First-principles data

* clean TiN(100) surface, reaction Ru(EtCp)2 → C14H17Ru* + H* (by C-H scission, on the surface's metal atoms; Ru(EtCp)2 = bis(ethylcyclopentadienyl)ruthenium) at a full inhibitor layer of butylsilane (bound by SiH3(nBu) → SiC4H11* + ½ H2; 5.6 per nm²), 1.78 nm² surface unit cell, gas-phase pressure of 10 Pa: transition-state theory on rev-vdW-DF2//r2SCAN+rVV10 (remark: not checked against measurements; a structure isn't fully relaxed; from a constrained structure, not a true saddle; the final products' energy is unknown; the inhibitors move aside, over an unknown barrier; with estimated vibrations) log10 of the net rate per site in s⁻¹, ignoring competing reactions (150 °C) -75.7, log10 of the net rate per site in s⁻¹, ignoring competing reactions (250 °C) -61.4, log10 of the net rate per site in s⁻¹, ignoring competing reactions (350 °C) -51.6
* clean Cu(111) surface, reaction Ru(EtCp)2 → C14H17Ru* + H* (by C-H scission; Ru(EtCp)2 = bis(ethylcyclopentadienyl)ruthenium) at a full inhibitor layer of octylphosphonic acid (bound by OctPO3H2 → PC8H18O3* + ½ H2; 5.4 per nm²), 1.48 nm² surface unit cell, gas-phase pressure of 10 Pa: transition-state theory on rev-vdW-DF2//r2SCAN+rVV10 (remark: not checked against measurements; a surface atom is drawn up, over an unknown barrier; from a constrained structure, not a true saddle; the inhibitors move aside, over an unknown barrier; with estimated vibrations) Arrhenius activation energy of the reaction from the adsorbed state (250 °C) 6.72 eV, log10 of the rate constant of the reaction from the adsorbed state in s⁻¹ (250 °C) -50.9, log10 of the reaction probability per collision (250 °C) -66.2
* clean W(110) surface, (cyclopentadienyl)tris(dimethylamido)hafnium adsorbed on a full inhibitor layer of (dimethylamino)dimethyl(octyl)silane (bound by SiMe2(nOct)(NMe2) → SiC11H26N* + CH3*; 1.3 per nm²), A = 1.48 nm² per cell: transition-state theory on rev-vdW-DF2//r2SCAN+rVV10 (remark: not checked against measurements; with estimated vibrations) Arrhenius activation energy of molecular desorption (250 °C) 0.71 eV, log10 of the rate constant of molecular desorption in s⁻¹ (150 °C) 10.6, log10 of the rate constant of molecular desorption in s⁻¹ (250 °C) 12.2
* clean Ir(111) surface, reaction MoF6 → MoF5* + F*, A = 1.02 nm² per cell: rev-vdW-DF2//r2SCAN+rVV10 (remark: r2SCAN+rVV10 missed its lab check on barriers; a higher saddle may lie on the way; the saddle may be that of another motion) transition-state energy (relative to the separated reactants) -0.10 eV
* clean NiAl(110) surface, reaction Ru(EtCp)2 → C14H17Ru* + H* (by C-H scission; Ru(EtCp)2 = bis(ethylcyclopentadienyl)ruthenium) at a full inhibitor layer of aniline (bound by aniline → C6H6N* + ½ H2; 4.3 per nm²), 0.92 nm² surface unit cell, gas-phase pressure of 10 Pa: transition-state theory on r2SCAN+rVV10 (remark: not checked against measurements; from a constrained structure, not a true saddle; the final products' energy is unknown; with estimated vibrations) log10 of the net rate per site in s⁻¹, ignoring competing reactions (150 °C) -37.1, log10 of the net rate per site in s⁻¹, ignoring competing reactions (250 °C) -30.1, log10 of the net rate per site in s⁻¹, ignoring competing reactions (350 °C) -25.3
* amorphous Al2O3 with 7.2 OH/nm², reaction [C6H6N]* + GaCl3 → Cl* + [C6H6N]GaCl2 at a full inhibitor layer of aniline (bound by aniline + OH* → C6H6N* + H2O; 4.5 per nm²), less one molecule per cell,, 1.11 nm² surface unit cell, gas-phase pressure of 10 Pa: transition-state theory on r2SCAN+rVV10 (remark: not checked against measurements; from a constrained structure, not a true saddle; one patch of a glass that a learned potential made; the slab has a lower form; with estimated vibrations) log10 of the prefactor of the reaction from the adsorbed state in s⁻¹ (250 °C) 13.1, log10 of the rate constant of the reaction from the adsorbed state in s⁻¹ (250 °C) 3.9
* amorphous HfO2 with 6.7 OH/nm², trimethylindium adsorbed on a full inhibitor layer of (dimethylamino)trimethylsilane (bound by SiMe3(NMe2) + H* → SiC3H9* + C2H7N; 2.5 per nm²), less one molecule per cell,, A = 1.19 nm² per cell: transition-state theory on r2SCAN+rVV10 (remark: not checked against measurements; one patch of a glass that a learned potential made; with estimated vibrations) Arrhenius activation energy of molecular desorption (250 °C) 1.23 eV, log10 of the prefactor of molecular desorption in s⁻¹ (250 °C) 19.9, log10 of the rate constant of molecular desorption in s⁻¹ (150 °C) 5.3, log10 of the rate constant of molecular desorption in s⁻¹ (250 °C) 8.1, log10 of the rate constant of molecular desorption in s⁻¹ (350 °C) 10.0
* amorphous MoO3 with an OH density of 4.1 nm⁻², as a model of native Mo oxide, reaction [C4H9O3P]H* + Ru(EtCp)2 → [C4H9O3P]Ru(EtCp)* + EtCpH (Ru(EtCp)2 = bis(ethylcyclopentadienyl)ruthenium) at a full inhibitor layer of butylphosphonic acid (bound by BuPO3H2 + OH* → PC4H10O3* + H2O; 3.4 per nm²), 1.46 nm² surface unit cell, gas-phase pressure of 10 Pa: transition-state theory on r2SCAN+rVV10 (remark: not checked against measurements; a structure isn't fully relaxed; its electronic state is in doubt; may be too low, as electrons probably enter the slab's coarsely sampled conduction band; one patch of a glass that a learned potential made; with estimated vibrations) log10 of the reverse rate constant in s⁻¹ (250 °C) 3.2, Arrhenius activation energy of desorption of the gaseous product (250 °C) 1.56 eV, log10 of the prefactor of desorption of the gaseous product in s⁻¹ (250 °C) 18.3, log10 of the rate constant of desorption of the gaseous product in s⁻¹ (250 °C) 3.3
* bare (010) surface plane of NiSi (Pnma indexing, shortest cell edge along b), reaction MoF6 → MoF5* + F*, A = 1.13 nm² per cell: rev-vdW-DF2//r2SCAN+rVV10 (remark: not checked against measurements; the slab has a lower form) reaction energy (from the separated reactants to the adsorbed products) -2.35 eV
* clean Pt(111) surface, reaction Hf(MeCp)2Me(OMe) → Hf(MeCp)2(OMe)* + Me* (Hf(MeCp)2Me(OMe) = methoxo(methyl)bis(methylcyclopentadienyl)hafnium), A = 1.07 nm² per cell: rev-vdW-DF2//r2SCAN+rVV10 (remark: r2SCAN+rVV10 missed its lab check on barriers; a higher saddle may lie on the way; an approximate top, which may be no true saddle; its electronic state is in doubt; the saddle may be that of another motion) activation barrier (from the adsorbed state) 0.32 eV, transition-state energy (relative to the separated reactants) -1.41 eV
* Si(100)-(2×1), with one H on each dimer atom, carrying the product of Mo(PhEt)2 → Mo(PhEt)* + PhEt (with further changes of bonds), reaction MoH2(PhEt)* + H2 → MoH2(H2)* + PhEt, 1.18 nm² cell: r2SCAN+rVV10 (remark: a structure isn't fully relaxed; the precursor's own reaction is doubtful) length of the new Mo-H bond in the product 1.92 Å
* clean Ru(0001) surface, reaction Si(OH)(OtBu)3 → C12H27O4Si* + H* (by O-H scission; Si(OH)(OtBu)3 = tris(tert-butoxy)(hydroxy)silane) at a full inhibitor layer of butanethiol (bound by BuSH → C4H9S* + ½ H2; 5.7 per nm²), less one molecule per cell,, A = 1.57 nm² per cell: optB88-vdW//r2SCAN+rVV10 (remark: not checked against measurements; a structure isn't fully relaxed; a surface atom is drawn up, over an unknown barrier; from a constrained structure, not a true saddle; the inhibitors move aside, over an unknown barrier) transition-state energy (relative to the separated reactants) 5.08 eV, activation barrier (from the adsorbed state) 6.12 eV, shift of the transition-state energy by the inhibitor (inhibited less uninhibited surface, each at its best site) 6.17 eV
* amorphous SiO2 with 4.1 OH per nm², reaction O-H* + Ru(tmm)(CO)3 → O-Ru(CO)3(tmm·H)* (Ru(tmm)(CO)3 = tricarbonyl(trimethylenemethane)ruthenium) at a full inhibitor layer of 1,3-diisopropylimidazol-2-ylidene (bound by IiPr + H* → C9H17N2*; 0.7 per nm²), 1.45 nm² cell: HSE06-D3(BJ)//r2SCAN+rVV10 (remark: not checked against measurements; one patch of a glass that a learned potential made; the slab has a lower form) transition-state energy (relative to the separated reactants) 0.43 eV, activation barrier (from the adsorbed state) 1.13 eV, shift of the transition-state energy by the inhibitor (inhibited less uninhibited surface, each at its best site) 0.31 eV, reaction energy (from the separated reactants to the adsorbed products) -0.76 eV
* clean (001) surface of C54-TiSi2, reaction [C2H5O]* + MoCl5 → Cl* + [C2H5O]MoCl4* at a full inhibitor layer of ethanol (bound by EtOH → C2H5O* + H*; 5.1 per nm²), less one molecule per cell,, A = 1.57 nm² per cell: r2SCAN+rVV10 (remark: not checked against measurements; from a constrained structure, not a true saddle; the slab has a lower form) transition-state energy (relative to the separated reactants) -1.54 eV, activation barrier (from the adsorbed state) 1.11 eV
* Ge(100) (2×1) reconstructed surface with every dimer atom capped by one H, reaction HfCl4 → HfCl3* + Cl*, 1.28 nm² surface unit cell, gas-phase pressure of 10 Pa: transition-state theory on rev-vdW-DF2//r2SCAN+rVV10 (remark: this method missed its lab check on sticking probabilities; the product can fall back, so it assumes a further step that takes 1 s; with estimated vibrations) log10 of the net rate per site in s⁻¹, ignoring competing reactions (150 °C) -21.8, log10 of the net rate per site in s⁻¹, ignoring competing reactions (250 °C) -20.2, log10 of the net rate per site in s⁻¹, ignoring competing reactions (350 °C) -19.1, log10 of the net rate per site in s⁻¹, ignoring competing reactions (450 °C) -18.3
* clean Mo(110) surface, reaction Ta(NtBu)(NMe2)3 → C10H26N4Ta* + H* (by C-H scission; Ta(NtBu)(NMe2)3 = (tert-butylimido)tris(dimethylamido)tantalum) at a full inhibitor layer of (dimethylamino)trimethylsilane (bound by SiMe3(NMe2) → SiC5H14N* + ½ H2; 2.0 per nm²), 1.54 nm² surface unit cell, gas-phase pressure of 10 Pa: transition-state theory on r2SCAN+rVV10 (remark: not checked against measurements; a product has no bond to the surface, and might desorb; assumes that the H is carried off; with estimated vibrations) log10 of the net rate per site in s⁻¹, ignoring competing reactions (150 °C) -11.9, log10 of the net rate per site in s⁻¹, ignoring competing reactions (250 °C) -10.9, log10 of the net rate per site in s⁻¹, ignoring competing reactions (350 °C) -10.1
* (0001) face of beta-Si3N4 with a mixed termination of 6.0 Cl and 6.0 NH per square nanometre, RuO4 adsorbed, A = 1.50 nm² per cell: optB88-vdW//r2SCAN+rVV10 (remark: not checked against measurements) molecular adsorption energy (negative if bound) -0.32 eV
* clean distorted cubic-phase TaN(100), reaction Hf(OiPr)4 → Hf(OiPr)3* + OiPr* (Hf(OiPr)4 = tetraisopropoxohafnium), 1.54 nm² surface unit cell, gas-phase pressure of 10 Pa: transition-state theory on r2SCAN+rVV10 (remark: this method missed its lab check on sticking probabilities; a structure isn't fully relaxed; the ideal slab's distortion is peculiar to this cell; the product can fall back, so it assumes a further step that takes 1 s; with estimated vibrations) log10 of the net rate per site in s⁻¹, ignoring competing reactions (150 °C) -9.3, log10 of the net rate per site in s⁻¹, ignoring competing reactions (250 °C) -7.6, log10 of the net rate per site in s⁻¹, ignoring competing reactions (350 °C) -6.5, log10 of the net rate per site in s⁻¹, ignoring competing reactions (450 °C) -5.7
* clean Co(0001) surface, bis(ethylcyclopentadienyl)ruthenium adsorbed on a full inhibitor layer of trimethoxy(propyl)silane (bound by Si(nPr)(OMe)3 → SiC6H15O3* + ½ H2; 1.4 per nm²), A = 1.47 nm² per cell: r2SCAN+rVV10 (remark: the inhibitors move aside, over an unknown barrier) shortest distance from the molecule's C to the surface's Co 2.91 Å, height of the precursor's Ru above the undisturbed layer's top heavy atom 0.0 Å, net Bader charge of the adsorbed molecule -0.04 e
* (2×1)-reconstructed Si(100) with each dimer atom capped by a single Cl compared with amorphous SiO2 bearing 4.1 OH/nm², initial uptake of bis(ethylbenzene)molybdenum with no inhibitor, precursor supplied at 10 Pa: transition-state theory on rev-vdW-DF2//r2SCAN+rVV10 (no better than guessing on published processes) (remark: this method missed its lab check on sticking probabilities; first steps on ideal surfaces, not a film's selectivity; one patch of a glass that a learned potential made; the limits are for a further step that takes 1 s or no time; the slab has a lower form; this approach missed its lab check on selectivity; uptake on Cl-terminated Si is rough; uptake on SiO2 is rough) lower limit of log10 of the uptake rate on Cl-terminated Si over that on SiO2 (150 °C) -16.2, lower limit of log10 of the uptake rate on Cl-terminated Si over that on SiO2 (250 °C) -13.4, lower limit of log10 of the uptake rate on Cl-terminated Si over that on SiO2 (350 °C) -11.5, upper limit of log10 of the uptake rate on Cl-terminated Si over that on SiO2 (150 °C) -13.9, upper limit of log10 of the uptake rate on Cl-terminated Si over that on SiO2 (250 °C) -8.9, upper limit of log10 of the uptake rate on Cl-terminated Si over that on SiO2 (350 °C) -5.4
* hydroxylated monoclinic ZrO2(-111), with 4.5 bridging OH per nm², carrying the product of O-H* + MoO2(acac)2 → O-MoO2(acac)* + Hacac, reaction MoO2(acac)* + H2 → (MoO2(acac)·H2)* (with its H-H bond parted), A = 1.33 nm² per cell: ωB97M-V//r2SCAN+rVV10 (remark: not checked against measurements; a lower path may exist) activation barrier (from the adsorbed state) 1.59 eV, transition-state energy (relative to the separated reactants) 1.39 eV
* disordered RuO2 layer on Ru(0001), with 3.8 OH per nm² (a model of ruthenium's native oxide), reaction AlMe2(OiPr) → AlMe(OiPr)* + Me* (AlMe2(OiPr) = isopropoxodimethylaluminium), 1.57 nm² surface unit cell, gas-phase pressure of 10 Pa: transition-state theory on r2SCAN+rVV10 (remark: this method missed its lab check on sticking probabilities; a higher saddle may lie on the way; a lower, reacted state exists; a structure isn't fully relaxed; one patch of a glass that a learned potential made; the reference surface relaxed to a lower form) log10 of the reverse rate constant in s⁻¹ (250 °C) 7.8
* wurtzite CoO(0001) with 5.7 bridging OH per nm² (a model of cobalt's native oxide), reaction MoO2Cl2 → MoO2Cl2* (between the inhibitors) at a full inhibitor layer of 3-hexyne (bound by hexyne + H* → C6H11*; 2.8 per nm²), less one molecule per cell,, 1.40 nm² cell, gas at 10 Pa: transition-state theory on optB88-vdW//r2SCAN+rVV10 (remark: not checked against measurements; a lower path may exist; a surface atom is drawn up, over an unknown barrier; from a constrained structure, not a true saddle; the reference layer relaxed to a lower form; the top may be a constrained point on the way into the layer; this method nearly closes the oxide's gap; with estimated vibrations) log10 of the rate constant of the reaction from the adsorbed state in s⁻¹ (400 °C) -1.3
* amorphous WO3 with 4.1 OH/nm² (model of the native oxide on W), reaction C4H10O3P* + H2 → BuPO3H2 + H* at a full inhibitor layer of butylphosphonic acid (bound by BuPO3H2 + OH* → PC4H10O3* + H2O; 1.4 per nm²), 1.46 nm² surface unit cell, gas-phase pressure of 10 Pa: transition-state theory on r2SCAN+rVV10 (remark: this method missed its lab check on layers' densities and losses; one patch of a glass that a learned potential made; other bonds change too) Arrhenius activation energy of desorption of the gaseous product (250 °C) 1.14 eV, log10 of the prefactor of desorption of the gaseous product in s⁻¹ (250 °C) 20.6, log10 of the rate constant of desorption of the gaseous product in s⁻¹ (250 °C) 9.6
* clean CoSi2(111) whose top three atomic planes are Si, Co and Si, in that order, reaction MoO2Cl2 → MoO2Cl* + Cl* at a full inhibitor layer of aniline (bound by aniline → C6H6N* + H*; 3.6 per nm²), 1.10 nm² surface unit cell, gas-phase pressure of 10 Pa: transition-state theory on rev-vdW-DF2//r2SCAN+rVV10 (remark: not checked against measurements; from a constrained structure, not a true saddle; the inhibitors move aside, over an unknown barrier; the top may be a constrained point on the way into the layer; with estimated vibrations) log10 of the net rate per site in s⁻¹, ignoring competing reactions (250 °C) -5.3, log10 of the net rate per site in s⁻¹, ignoring competing reactions (400 °C) -5.0, log10 of the net rate per site in s⁻¹, ignoring competing reactions (550 °C) -6.8